1. ordered RbTe0.75Se0.25 (#6), (001) in-plane biaxial strain of -3%: HSE06 maximum first-shell Rb–neighbour separation r_max 4.022 Å, strain perpendicular to the (001) plane 2.195 %
2. RbRuS2 (#15), at 1.5 GPa: r2SCAN maximum first-shell Rb–neighbour separation r_max 3.460 Å, (V − V0)/V0 -5.660 %